DFT results

r2SCAN+rVV10 run on Cu2GeTe2Se (Cmc21) finished: reflectance at a wavelength of 450 nm = 32 %, reflectance at a wavelength of 550 nm = 35 %, reflectance at a wavelength of 633 nm = 36 %, reflectance at a wavelength of 650 nm = 37 %
r2SCAN meta-GGA run on Al2ScSi (I4/mmm) finished: reflectance at a wavelength of 450 nm = 63 %, reflectance at a wavelength of 550 nm = 60 %, reflectance at a wavelength of 633 nm = 58 %, reflectance at a wavelength of 650 nm = 58 %
r2SCAN meta-GGA run on AuAg2Sc (I-4m2) finished: reflectance at a wavelength of 450 nm = 41 %, reflectance at a wavelength of 550 nm = 45 %, reflectance at a wavelength of 633 nm = 52 %, reflectance at a wavelength of 650 nm = 53 %
r2SCAN meta-GGA run on Pd5MgYAs2 (P4/mmm) finished: reflectance at a wavelength of 450 nm = 50 %, reflectance at a wavelength of 550 nm = 58 %, reflectance at a wavelength of 633 nm = 62 %, reflectance at a wavelength of 650 nm = 63 %
r2SCAN meta-GGA run on omega-phase Al7Cu2Fe finished: reflectance at a wavelength of 450 nm = 64 %, reflectance at a wavelength of 550 nm = 61 %, reflectance at a wavelength of 633 nm = 60 %, reflectance at a wavelength of 650 nm = 59 %
r2SCAN meta-GGA run on ZnNi6Ta (P4/mmm) finished: reflectance at a wavelength of 450 nm = 60 %, reflectance at a wavelength of 550 nm = 66 %, reflectance at a wavelength of 633 nm = 70 %, reflectance at a wavelength of 650 nm = 69 %
r2SCAN meta-GGA run on Ca2PdCu (Fm-3m) finished: reflectance at a wavelength of 450 nm = 50 %, reflectance at a wavelength of 550 nm = 68 %, reflectance at a wavelength of 633 nm = 76 %, reflectance at a wavelength of 650 nm = 77 %
r2SCAN meta-GGA run on Ba3Au (P4/mmm) finished: reflectance at a wavelength of 450 nm = 45 %, reflectance at a wavelength of 550 nm = 57 %, reflectance at a wavelength of 633 nm = 56 %, reflectance at a wavelength of 650 nm = 54 %
r2SCAN meta-GGA run on RhRuTa6 (I4/mmm) finished: reflectance at a wavelength of 450 nm = 54 %, reflectance at a wavelength of 550 nm = 58 %, reflectance at a wavelength of 633 nm = 62 %, reflectance at a wavelength of 650 nm = 63 %
r2SCAN+U run on Ni4Cu3CaO12 (Im-3) finished: reflectance at a wavelength of 450 nm = 36 %, reflectance at a wavelength of 550 nm = 29 %, reflectance at a wavelength of 633 nm = 36 %, reflectance at a wavelength of 650 nm = 37 %
r2SCAN+rVV10 run on Sn2SbTe (R-3m) finished: reflectance at a wavelength of 450 nm = 78 %, reflectance at a wavelength of 550 nm = 73 %, reflectance at a wavelength of 633 nm = 71 %, reflectance at a wavelength of 650 nm = 72 %
r2SCAN meta-GGA run on PtRh4Co (P4/mmm) finished: reflectance at a wavelength of 450 nm = 73 %, reflectance at a wavelength of 550 nm = 78 %, reflectance at a wavelength of 633 nm = 78 %, reflectance at a wavelength of 650 nm = 78 %